Simulation summary

PET-OMat-S (machine-learned potential) run on Ga₄SrBaTe₈ in C2, No. 5 finished: arithmetic mean of the Voigt and Reuss shear moduli = 12.66 GPa, Hill-averaged Young's modulus = 31.54 GPa
PBE run on NaRbF₂ in R3̄m, No. 166 finished: density ρ = 3.396 g/cm^3, mean nearest-neighbour distance = 2.548 Å, length of lattice vector a = 3.669 Å, cell length c = 18.43 Å, ⟨d_NN⟩ (Rb site, 6-fold coordination) = 2.778 Å
PBEsol run on Si₆C₅Ge in Cm, No. 8 finished: electronic density of states near the Fermi level (within about 0.4 eV) = 0.085 states/eV per atom
LDA run on Zr₂YLiO₆ in Amm2, No. 38 (remark: doubtful: it includes the strain energy of another functional's geometry) finished: E_form = -3.50 eV atom⁻¹
LAK run on Li2GeTeO6 in R3, +2% biaxial strain in the (0001) plane finished: hole effective mass (harmonic mean over directions) = 2.462 m_e, E_strain = 6.737 meV atom⁻¹, mean biaxial stress (tension positive) = 5.820 GPa
r2SCAN run on CrCoBr4 in Cmmm finished: electronic density of states near the Fermi level (within about 0.2 eV) = 0.676 states/eV per atom, spin polarisation of the electronic states near the Fermi level = 100 %, maximum site-projected spin moment = 3.292 μB
PBE run on Zr₃TiO₈ in P4̄m2, No. 115 finished: cell volume per atom = 11.2 Å3/atom
r2SCAN run on Rb3FeNi2F9 in P63/mmc finished: maximum site-projected spin moment = 3.660 μB